{"formula": "polar orthorhombic hafnium dioxide", "sg": "Pca2_1, no. 29", "case": "Si–vacancy defect pair (Si_Hf–v_O), charge -1, spin 1/2, on the O site with 3 Hf at a mean 2.10 Å, about C1 symmetry, nucleus: Hf with 6 O at 2.00 to 2.29 Å, 3.28 Å from the atom with the most spin", "xc": "r²SCAN on HSE06 geometries", "remark": "the electron may be partly the host's own; the isotropic part lacks core polarization", "Hf-177 isotropic HFCC [MHz]": 37.3, "¹⁷⁷Hf dipolar HFC A_dip (A∥ = A_iso + 2A_dip) [MHz]": 3.37}